According to r2SCAN meta-GGA, a Ga atom (with a share of the trapped electrons; neighbours O at 1.85, 1.87 and 1.87 Å; nearest metal Zn at 2.48 Å; 1.28 Å from the defect) at an O vacancy (charge 0; the missing O was bonded to 2 Ga and 2 Zn; nearest metals Ga at 1.3 Å, Zn at 1.8 Å, Zn at 2.0 Å, Ga at 2.4 Å and Ga at 3.2 Å) in amorphous In-Ga-Zn oxide (In:Ga:Zn = 1:2:1) (remark: not checked against measurements; a learned potential made the glass; includes a lasting rearrangement of the glass; with the core hole its sign may differ) has an initial-state ΔBE(Ga 1s) vs. the Ga mean in the defect-free film of 0.18 eV and an initial-state chemical shift of the Ga 1s XPS binding energy from the same atom's defect-free value of 0.23 eV.
According to r2SCAN meta-GGA, a Ga atom (neighbours O at 1.93, 2.01, 2.05, 2.09 and 2.28 Å; H at 1.54 Å; nearest metal Ga at 3.02 Å; 1.54 Å from the defect) at interstitial H (charge -1; as H on metal; nearest metals Ga at 1.5 Å, Ga at 2.5 Å, Ga at 2.7 Å, In at 2.9 Å and In at 3.2 Å) in amorphous 2:3:1 indium-gallium-zinc oxide (remark: not checked against measurements; a learned potential made the glass; usually not the lowest form at this charge; without the cell's charged background, about 0.2 eV higher per unit of positive charge; with the core hole its sign may differ) has an initial-state ΔBE(Ga 1s) vs. the Ga mean in the defect-free film of -0.63 eV and an initial-state chemical shift of the Ga 1s XPS binding energy from the same atom's defect-free value of -0.60 eV.
According to r2SCAN meta-GGA, a Ga atom (bonded to 5 O; 3.74 Å from the defect) at an O vacancy (charge 0; the missing O was bonded to 2 In and 2 Ga; nearest metals In at 1.8 Å, Ga at 1.8 Å, In at 2.1 Å, Ga at 2.3 Å and Ga at 3.7 Å) in amorphous In-Ga oxide (In:Ga = 2:1) (remark: not checked against measurements; a learned potential made the glass; with the core hole its sign may differ) has an initial-state ΔBE(Ga 1s) vs. the Ga mean in the defect-free film of -0.16 eV and an initial-state chemical shift of the Ga 1s XPS binding energy from the same atom's defect-free value of -0.04 eV.
At the r2SCAN meta-GGA level, a Ga atom (bonded to 4 O; 3.84 Å from the defect) at interstitial H (charge +1; as a hydroxyl; nearest metals Ga at 2.3 Å, Ga at 2.5 Å, Ga at 2.7 Å, In at 2.9 Å and In at 3.1 Å) in amorphous indium gallium oxide with an atomic In:Ga ratio of 1:5 (remark: not checked against measurements; a learned potential made the glass; without the cell's charged background, about 0.2 eV higher per unit of positive charge; with the core hole its sign may differ) shows an initial-state ΔBE(Ga 1s) vs. the Ga mean in the defect-free film of 0.02 eV and an initial-state chemical shift of the Ga 1s XPS binding energy from the same atom's defect-free value of -0.05 eV.
At the r2SCAN meta-GGA level, a Ga atom (bonded to 4 O; 3.44 Å from the defect) at an O vacancy with one H 3.4 Å away (charge +1; as H on metal; the missing O was bonded to 2 Ga and 1 Zn; the metals nearest to the vacant site are Ga at 1.7 Å, Ga at 2.0 Å, Zn at 2.1 Å, Ga at 3.3 Å and Zn at 3.4 Å) in amorphous gallium zinc oxide with an atomic Ga:Zn ratio of 2:1 (remark: not checked against measurements; a learned potential made the glass; without the cell's charged background, about 0.2 eV higher per unit of positive charge; with the core hole its sign may differ) shows an initial-state ΔBE(Ga 1s) vs. the Ga mean in the defect-free film of -0.03 eV and an initial-state chemical shift of the Ga 1s XPS binding energy from the same atom's defect-free value of -0.18 eV.
At the r2SCAN meta-GGA level, a Ga atom (bonded to 4 O; to 5 O without the defect; 2.29 Å from the defect) at an O vacancy (charge +2; the missing O was bonded to 4 Ga; nearest metals Ga at 2.1 Å, Ga at 2.2 Å, Ga at 2.3 Å, Ga at 2.5 Å and Ga at 3.4 Å) in Ga₂O₃ (amorphous) (remark: not checked against measurements; a learned potential made the glass; without the cell's charged background, about 0.2 eV higher per unit of positive charge; with the core hole its sign may differ) shows an initial-state ΔBE(Ga 1s) vs. the Ga mean in the defect-free film of 0.63 eV and an initial-state chemical shift of the Ga 1s XPS binding energy from the same atom's defect-free value of 0.60 eV.
According to r2SCAN meta-GGA, a Ga atom (neighbours O at 1.92, 1.94, 2.01 and 2.11 Å; H at 1.71 Å; nearest metal Ga at 2.85 Å; 1.71 Å from the defect) at interstitial H (charge -1; as H on metal; nearest metals Ga at 1.7 Å, Zn at 1.7 Å, Ga at 3.0 Å, Ga at 3.1 Å and Ga at 3.2 Å) in amorphous Ga-Zn oxide (Ga:Zn = 5:1) (remark: not checked against measurements; a learned potential made the glass; usually not the lowest form at this charge; includes a lasting rearrangement of the glass; without the cell's charged background, about 0.2 eV higher per unit of positive charge; with the core hole its sign may differ) has an initial-state ΔBE(Ga 1s) vs. the Ga mean in the defect-free film of 0.45 eV and an initial-state chemical shift of the Ga 1s XPS binding energy from the same atom's defect-free value of -0.21 eV.
According to r2SCAN meta-GGA, a Ga atom (bonded to 4 O; 3.55 Å from the defect) at interstitial H (charge +1; as a hydroxyl; nearest metals Zn at 2.2 Å, Zn at 2.4 Å, In at 2.6 Å, Zn at 2.6 Å and Ga at 2.9 Å) in amorphous 1:3:2 indium-gallium-zinc oxide (remark: not checked against measurements; a learned potential made the glass; without the cell's charged background, about 0.2 eV higher per unit of positive charge; with the core hole its sign may differ) has an initial-state ΔBE(Ga 1s) vs. the Ga mean in the defect-free film of -0.08 eV and an initial-state chemical shift of the Ga 1s XPS binding energy from the same atom's defect-free value of 0.27 eV.
According to r2SCAN meta-GGA, a Ga atom (bonded to 4 O; 3.21 Å from the defect) at interstitial H (charge -1; as H on metal; nearest metals In at 1.8 Å, In at 3.0 Å, Ga at 3.1 Å, Ga at 3.2 Å and Ga at 3.2 Å) in amorphous 1:4:1 indium-gallium-zinc oxide (remark: not checked against measurements; a learned potential made the glass; usually not the lowest form at this charge; includes a lasting rearrangement of the glass; without the cell's charged background, about 0.2 eV higher per unit of positive charge; with the core hole its sign may differ) has an initial-state ΔBE(Ga 1s) vs. the Ga mean in the defect-free film of 0.25 eV and an initial-state chemical shift of the Ga 1s XPS binding energy from the same atom's defect-free value of 0.24 eV.
According to r2SCAN meta-GGA, a Ga atom (bonded to 4 O; 3.82 Å from the defect) at an O vacancy (charge 0; the missing O was bonded to 2 Ga and 1 Zn; nearest metals Ga at 1.2 Å, Ga at 1.6 Å, Zn at 2.1 Å, Zn at 2.8 Å and Ga at 3.2 Å) in amorphous gallium zinc oxide with an atomic Ga:Zn ratio of 1:1 (remark: not checked against measurements; a learned potential made the glass; with the core hole its sign may differ) has an initial-state ΔBE(Ga 1s) vs. the Ga mean in the defect-free film of -0.20 eV and an initial-state chemical shift of the Ga 1s XPS binding energy from the same atom's defect-free value of 0.06 eV.
At the r2SCAN meta-GGA level, a Ga atom (bonded to 5 O; 3.72 Å from the defect) at an O vacancy (charge 0; the missing O was bonded to 2 In and 2 Ga; nearest metals Ga at 1.5 Å, In at 1.8 Å, In at 2.2 Å, Ga at 2.5 Å and Ga at 3.7 Å) in amorphous indium gallium oxide with an atomic In:Ga ratio of 1:2 (remark: not checked against measurements; a learned potential made the glass; with the core hole its sign may differ) shows an initial-state ΔBE(Ga 1s) vs. the Ga mean in the defect-free film of -0.07 eV and an initial-state chemical shift of the Ga 1s XPS binding energy from the same atom's defect-free value of -0.01 eV.
According to r2SCAN meta-GGA, a Ga atom (bonded to 4 O; 3.48 Å from the defect) at an O vacancy with one H 3.0 Å away (charge +1; as H on metal; the missing O was bonded to 2 In and 2 Ga; the metals nearest to the vacant site are In at 2.2 Å, Ga at 2.4 Å, Ga at 2.4 Å, In at 2.8 Å and Ga at 3.4 Å) in amorphous indium gallium oxide with an atomic In:Ga ratio of 1:1 (remark: not checked against measurements; a learned potential made the glass; without the cell's charged background, about 0.2 eV higher per unit of positive charge; with the core hole its sign may differ) has an initial-state ΔBE(Ga 1s) vs. the Ga mean in the defect-free film of 0.08 eV and an initial-state chemical shift of the Ga 1s XPS binding energy from the same atom's defect-free value of -0.01 eV.